Computed values

- AuCu14Zn [Amm2], neutral Cu vacancy (site 1 of 7), 48-atom cell, from the pure elements: PBEsol ΔE_f 1.32 eV
- In2Ga3P3Sb2 [Cm, no. 8], P_Sb^{×} center (next to 3 Ga and 1 In), supercell size: 30 atoms, reference: pure elements: PBEsol ΔE_f -0.52 eV
- Zn3Al2Sn3N8 [Pm, no. 6], Zn_i^{×} center, supercell size: 32 atoms, reference: pure elements: mBEEF (remark: doubtful: it includes the strain energy of another functional's geometry) ΔE_f 0.96 eV
- BaIr2PdGa4 [R-3m, no. 166], V_Ga^{×} center (10-fold site), supercell size: 32 atoms, reference: pure elements: PET-OMAD-S (machine-learned potential) ΔE_f 1.25 eV
- LiTaCoAl [F-43m], neutral Ta vacancy, 32-atom cell, from the pure elements: MACE-MPA-0 (machine-learned potential) ΔE_f 1.39 eV
- Ti3Nb2Ru6Al [Pmm2, no. 25], V_Nb^{×} center (site 1 of 2), supercell size: 24 atoms, reference: pure elements: PBEsol ΔE_f 2.74 eV
- LaY3As4 [Cmmm, no. 65], La_i^{×} center, supercell size: 32 atoms, reference: pure elements: r²SCAN ΔE_f 3.54 eV
- In3Ga3P2Sb4 [Cm, no. 8], V_P^{×} center (site 1 of 2), supercell size: 36 atoms, reference: pure elements: PET-OMAD-S (machine-learned potential) ΔE_f 1.33 eV
- In2Al4P5Sb [P3m1, no. 156], Al_i^{×} center, supercell size: 36 atoms, reference: pure elements: BLYP (remark: doubtful: it includes the strain energy of another functional's geometry) ΔE_f 3.44 eV
- TiRhP [P31m, no. 157], Rh_Ti^{×} center, supercell size: 27 atoms, reference: pure elements: PET-MAD-S 1.6 (machine-learned potential) ΔE_f 1.65 eV
- Sc4Ag2InAl [R-3m], neutral Sc vacancy (next to 4 Ag, 1 Al, 3 In and 6 Sc), 32-atom cell, from the pure elements: HSE06 (remark: doubtful: it includes the strain energy of another functional's geometry) ΔE_f 1.96 eV
- In5P3Sb2 [C2], neutral P vacancy (site 2 of 2), 40-atom cell, from the pure elements: HSE06 (remark: doubtful: it includes the strain energy of another functional's geometry) ΔE_f 2.41 eV
- KNaMg2P2 [P4mm], neutral Mg interstitial, 24-atom cell, from the pure elements: MACE-MPA-0+D3(BJ) (machine-learned potential) ΔE_f 1.78 eV
- InSbCl6 [P312, no. 149], Sb_i^{×} center, supercell size: 24 atoms, reference: pure elements: mBEEF (remark: doubtful: it includes the strain energy of another functional's geometry) ΔE_f 2.33 eV
- ScHf3Ir12 [P4/mmm, no. 123], V_Hf^{×} center (site 2 of 2), supercell size: 32 atoms, reference: pure elements: r²SCAN+D3(BJ)-ATM ΔE_f 6.07 eV
- BaPd2SnSb [P4/nmm, no. 129], V_Ba^{×} center, supercell size: 30 atoms, reference: pure elements: r²SCAN+SOC (remark: doubtful: it includes the strain energy of another functional's geometry) ΔE_f 4.00 eV
- Zr3MoRu2Si3 [Cm], neutral Zr vacancy (site 1 of 2), 27-atom cell, from the pure elements: r²SCAN ΔE_f 4.97 eV
- Y9In3O2 [P-3m1, no. 164], V_O^{×} center, supercell size: 28 atoms, reference: pure elements: r²SCAN ΔE_f 6.68 eV
- Zr2Ti3NbN6 [Pm, no. 6], V_Ti^{×} center (site 3 of 3), supercell size: 24 atoms, reference: pure elements: WC (remark: doubtful: it includes the strain energy of another functional's geometry) ΔE_f 4.05 eV
- LaHI2, neutral La vacancy in a sheet, 64-atom cell, from the pure elements: r²SCAN ΔE_f 10.40 eV
- CaFe2Ni3 [P6/mmm, no. 191], V_Fe^{×} center, supercell size: 36 atoms, reference: pure elements: BEEF-vdW (remark: doubtful: it includes the strain energy of another functional's geometry) ΔE_f 0.57 eV
- Heusler HfCo2Ga, V_Ga^{×} center, supercell size: 32 atoms, reference: pure elements: r²SCAN ΔE_f 4.39 eV
- Zr8C3N4 [C2/m, no. 12], V_C^{×} center (site 1 of 2), supercell size: 30 atoms, reference: pure elements: PET-OMat-S (machine-learned potential) ΔE_f 1.76 eV
- InGa3Al2N6 [C222, no. 21], Ga_i^{×} center, supercell size: 24 atoms, reference: pure elements: r²SCAN ΔE_f 8.20 eV